First-principles data

Task: estimate the r2SCAN result for an O vacancy near the interface of SiO2 on Si(111) (5.1 Å into the amorphous SiO2 from interface 2, at a site bonded to 2 Si) (remark: one site in one model; shallow levels aren't counted).
Answer: thermodynamically stable charge state across the entire band gap of Si 0.00 e

Q: What does HSE06 give for a regular Si-Si bond with added 2 F near the interface of Si4O5N2 on Si(001) (1.0 Å into the Si from interface 1) (remark: one site in one model; shallow levels aren't counted)?
A: The thermodynamically stable charge state across the entire band gap of Si is 0.00 e.